Calculated properties

Sr2Au4In2Ga (space group I4/mmm) by r²SCAN → computed energy gap 0.00 eV
Ti₂SrN₃ (space group Immm, orthorhombic) by r²SCAN → computed energy gap 0.00 eV
PdAg₂LiBr₆ (space group P1, triclinic) by HSE → computed energy gap 1.20 eV
YbTe₂ (space group P4/nmm, tetragonal) by HSE → computed energy gap 0.00 eV
MnNbTa₂ (space group P4/mmm, tetragonal) by r²SCAN → computed energy gap 0.00 eV
calcium hexaborate (space group P2₁/c, monoclinic) by HSE → computed energy gap 7.69 eV
C30H26N4S4 (space group P-1) by HSE → computed energy gap 3.92 eV
Cs2RbCeF6 (space group P21/c) by HSE → computed energy gap 3.82 eV
InS (space group P63/mmc) by HSE → computed energy gap 1.70 eV [expt.: InS (orthorhombic, Pnnm): band gap = 2.07 eV (4.2 K)]
Np₂O₄F (space group R-3m, rhombohedral) by HSE → computed energy gap 0.00 eV
RuLa₂Si₂ (space group C2/m, monoclinic) by HSE → computed energy gap 0.00 eV
VTl₂I₂Br₄ (space group Immm, orthorhombic) by HSE → computed energy gap 1.16 eV